{"compound": "a-Si3N4 with an areal density of 4.3 per nm² for NH2 and 4.3 per nm² for NH", "system": "reaction Mo(cht)(CO)3 → Mo(cht)(CO)2* + CO (Mo(cht)(CO)3 = tricarbonyl(cycloheptatriene)molybdenum) at a full inhibitor layer of acetylacetone (enol) (bound by Hacac + NH2* → C5H7O2* + NH3; 3.4 per nm²), surface cell area 1.16 nm², p = 10 Pa", "method": "transition-state theory on rev-vdW-DF2//r²SCAN+rVV10", "remark": "not checked against measurements; from a constrained structure, not a true saddle; its edge-sharing tetrahedra may be unusually reactive; one patch of a glass that a learned potential made; the final products' energy is unknown; the slab has a lower form; with estimated vibrations", "base-10 logarithm of the per-site net rate in s⁻¹ at 150 °C, assuming no competing reactions": -72.8, "base-10 logarithm of the per-site net rate in s⁻¹ at 250 °C, assuming no competing reactions": -59.2, "base-10 logarithm of the per-site net rate in s⁻¹ at 350 °C, assuming no competing reactions": -50.0}
{"compound": "amorphous SiO2 surface bearing 4.1 OH groups per nm²", "system": "reaction O-[C4H12NSi]* + Ta(NMe2)5 → O-Ta(NMe2)4* + [C4H12NSi]NMe2 (Ta(NMe2)5 = pentakis(dimethylamido)tantalum) at a full inhibitor layer of bis(dimethylamino)dimethylsilane (bound by SiMe2(NMe2)2 + H* → SiC4H12N* + C2H7N; 2.1 per nm²), less one molecule per cell,, surface cell area 1.45 nm², p = 10 Pa", "method": "transition-state theory on rev-vdW-DF2//r²SCAN+rVV10", "remark": "not checked against measurements; from a constrained structure, not a true saddle; one patch of a glass that a learned potential made; the reference layer relaxed to a lower form; the slab has a lower form; with estimated vibrations", "base-10 logarithm of the per-site net rate in s⁻¹ at 150 °C, assuming no competing reactions": -16.1, "base-10 logarithm of the per-site net rate in s⁻¹ at 250 °C, assuming no competing reactions": -13.3, "base-10 logarithm of the per-site net rate in s⁻¹ at 350 °C, assuming no competing reactions": -11.4}